We ran r²SCAN+rVV10 on the reaction HI(g) → I(surface) + 1/2 H2(g) on I-covered Ru(10-10) at a coverage of 1.1 I atoms/nm², starting from the clean surface (surface area of 0.92 nm² per cell) (remark: this method missed its lab check; r2SCAN+rVV10's magnetism here may be an artefact) and found that its mean reaction energy (from zero up to this coverage) is -2.54 eV.